First-principles data

crystal; case; method; remark; isotropic ¹¹⁵In HFCC [MHz]; smallest-magnitude principal value of the ¹¹⁵In hyperfine tensor [MHz]; ¹¹⁵In hyperfine coupling tensor principal component (intermediate in magnitude) [MHz]; principal value of A(¹¹⁵In) with the largest magnitude [MHz]
low-density amorphous InGaZnO₄ (4.75 g/cm³); "In atom (neighbours O at 2.09, 2.13, 2.20 and 2.36 Å; H at 2.02 Å; nearest metal Ga at 3.01 Å; 1.76 Å from the defect) with the most spin in its sphere at an O vacancy holding one H (charge 0; as H on metal; the missing O was bonded to 3 In; nearest metals In at 1.8 Å, In at 2.0 Å, In at 2.2 Å, Zn at 3.1 Å and Zn at 3.3 Å)"; LAK on r2SCAN geometries; "not checked against measurements; a learned potential made the glass; it may ionize in a larger cell; the isotropic part lacks core polarization; this form is never the stable one in HSE06"; 2547; 2480; 2483; 2678
amorphous In-Ga-Zn oxide (In:Ga:Zn = 2:1:2); "In atom (neighbours O at 2.02, 2.08, 2.08 and 2.09 Å; nearest metal Ga at 3.17 Å; 6.15 Å from the defect) at an O vacancy holding one H (charge 0; as H on metal; the missing O was bonded to 2 In and 1 Ga; nearest metals Ga at 1.6 Å, In at 1.7 Å, Ga at 3.3 Å, In at 3.4 Å and Zn at 3.5 Å)"; r2SCAN; "not checked against measurements; a learned potential made the glass; it may ionize in a larger cell; this method's Ga and In couplings were 30 to 70% too small in two measured radicals; the isotropic part lacks core polarization; this form is never the stable one in HSE06"; 44.3; 43.4; 43.5; 46.0
amorphous In-Zn oxide (In:Zn = 2:1); "In atom (neighbours O at 2.08, 2.12, 2.12, 2.14, 2.21 and 2.54 Å; nearest metal Zn at 3.20 Å; 4.69 Å from the defect) at an O vacancy holding one H (charge 0; as H on metal; the missing O was bonded to 2 In and 1 Zn; nearest metals In at 2.1 Å, In at 2.2 Å, Zn at 2.8 Å, In at 3.5 Å and Zn at 3.7 Å)"; r2SCAN; "not checked against measurements; a learned potential made the glass; it may ionize in a larger cell; this method's Ga and In couplings were 30 to 70% too small in two measured radicals; the isotropic part lacks core polarization; this form is never the stable one in HSE06"; 75.0; 73.3; 73.7; 78.0